{"formula": "In2S3", "sg": "R-3, no. 148", "xc": "PW91", "theoretical band gap [eV]": 0.3, "expt.": "In2S3 (β, I41/amd): band gap 2.0 eV"}
{"formula": "Sc2GaN3", "sg": "P-3m1, no. 164", "xc": "PBE", "harmonic average of the effective mass of holes over crystal directions [m0]": 0.705}